First-principles data

a free-standing (010) film of 2 cation layers cut from polar orthorhombic (Pca21) ZrO2 (polar axis c, with 2 × (O replaced by 2 F) on each face per 27 Å² cell) was studied in r2SCAN+rVV10 (remark: not checked against measurements; it may have no barrier to the lower form; only metastable), where its mean bond length of F bound to 1 cation (at the surface) equals 1.88 Å, its mean Bader charge of F bound to 1 cation (at the surface) equals -0.64 e, its mean bond length of O bound to 4 cations (at the surface) equals 2.19 Å and its mean Bader charge of O bound to 4 cations (at the surface) equals -1.35 e.